- manganese metal (space group Fm3̄m, no. 225): PBEsol a 3.461 Å, theoretical density 8.805 g cm⁻³, mean nearest-neighbor separation 2.447 Å, minimum nearest-neighbour distance 2.447 Å [expt.: Mn (I-43m): density = 7.5 g/cm³]
- TaVWSi₆ (1 1 0) (space group I4mm, no. 107), 4.5 Å film: PBEsol surface formation energy 2.29 J/m2
- TiP-type HfAs (112̄0), 3.8 Å film: PBEsol workfunction 4.65 eV
- ordered Cd₀.₅Zn₀.₅O (112̄0) (space group R3m, no. 160), 6.9 Å film: PBE electron affinity (EA) 4.84 eV